First-principles data

Task: estimate the PBE0-D3(BJ) result for the gas-phase reaction Rh(C5Me5)(CO)2 + NH3 → Rh(NH2)(CO)2 + C5Me5H (remark: not checked against measurements; the saddle lies below the separated products; the barrier from the reactants' complex may be much higher).
Answer: one-step barrier height in enthalpy at 298 K with respect to the free reactants 135.2 kJ/mol and entropy change from separated reactants to the transition state of one step (298 K, 1 bar) -157 J/(mol K)

Task: estimate the ωB97M-V//PBE0-D3(BJ) result for the gas-phase reaction Al(C2H5)2(EtCp) → Al(C2H5)2(CH3) + cyclo[C(CH2)CHCHCHCH] (remark: this method missed its lab check on main-group barriers; a bond opens before this saddle, over an unknown barrier).
Answer: activation enthalpy ΔH‡ at 298 K, one step 202.7 kJ/mol

Q: What does optB88-vdW//PBE0-D3(BJ) give for the gas-phase reaction BH2I → BI + H2 (remark: the same calculation in ωB97M-V missed its lab check on main-group barriers)?
A: The activation enthalpy ΔH‡ at 298 K, one step is 343.4 kJ/mol.

Task: estimate the rev-vdW-DF2//PBE0-D3(BJ) result for the gas-phase reaction CHF3 → CF2 + HF (remark: the same calculation in ωB97M-V missed its lab check on main-group barriers).
Answer: activation enthalpy ΔH‡ at 298 K, one step 257.1 kJ/mol

Q: What does PW6B95-D3(BJ)//ωB97X-D3(BJ) give for the gas-phase reaction RuO4 + SiF(OSiH3)3 → RuO3(OSi(OSiH3)3)F (second reactant: a molecular model of a fluoride; surface modeled: silica) (remark: not checked against measurements; the saddle lies below the product; a lower saddle may exist)?
A: The 298 K activation enthalpy for the singlet channel measured from the separated-reactant asymptote is 127.5 kJ/mol.

Q: What does ωB97M-V//PBE0-D3(BJ) give for the gas-phase reaction TiCl3(NEtMe) → TiHCl3 + MeN=CHMe (remark: not checked against measurements; the saddle lies below the separated products)?
A: The ΔH‡_298K for a single step is 195.9 kJ/mol, the activation Gibbs energy ΔG‡ at 298 K and 1 bar for a single step is 199 kJ/mol, the activation Gibbs energy ΔG‡ at 500 K and 1 bar for a single step is 200 kJ/mol and the activation Gibbs energy ΔG‡ at 700 K and 1 bar for a single step is 201 kJ/mol.

Task: estimate the PW6B95-D3(BJ)//ωB97X-D3(BJ) (ωB97X-V for some structures) result for the gas-phase reaction MoO2Br2 + Si(NH2)4 → MoO(OSi(NH2)3)(NH2)Br2 (second reactant: a molecular model of an amino group; surface modeled: silicon nitride) (remark: not checked against measurements; another of the model's groups binds in the highest saddle, which may lie too low).
Answer: 298 K activation enthalpy for the singlet channel measured from the separated-reactant asymptote -21.2 kJ/mol

Q: What does CCSD(T)//PBE0-D3(BJ) give for the gas-phase reaction AlH(CH3)I → Al(CH3) + HI (remark: the same calculation in ωB97M-V missed its lab check on main-group barriers; the saddle lies below the separated products)?
A: The activation enthalpy ΔH‡ at 298 K, one step is 253.1 kJ/mol.

Q: What does PBE0-D3(BJ) give for the gas-phase reaction GeH3(OEt) → GeH4 + MeCHO (remark: not checked against measurements)?
A: The ΔH‡_298K for a single step is 254.7 kJ/mol and the Δ‡S (one step, 298 K, 1 bar) is -2 J/(mol K).

Q: What does CCSD(T)//ωB97M-V give for the gas-phase reaction SeH(CF3) → Se + CHF3 (remark: not checked against measurements; the products need a change of spin)?
A: The ΔH‡_298K for a single step is 260.9 kJ/mol.

Task: estimate the r²SCAN-D4//PBE0-D3(BJ) result for the gas-phase reaction MoF6 + NH3 → MoF5(NH2) + HF (remark: not checked against measurements; the barrier from the reactants' complex may be much higher).
Answer: one-step barrier height in enthalpy at 298 K with respect to the free reactants 64.7 kJ/mol

Q: What does ωB97M-V//ωB97X-D3(BJ) give for the gas-phase reaction Hf(MeCp)2(CH3)2 + SiH3NHSiH3 → Hf(N(SiH3)2)(MeCp)2(CH3) + CH4 (second reactant: a molecular model of an imide bridge; surface modeled: silicon nitride) (remark: not checked against measurements)?
A: The 298 K activation enthalpy for the singlet channel measured from the separated-reactant asymptote is 56.0 kJ/mol.